DFT results

At the PBE+D3 level, GaAlSb2 in C2/m (remark: doubtful) shows a density of states within about 0.4 eV of the Fermi level of 0.396 states/eV per atom.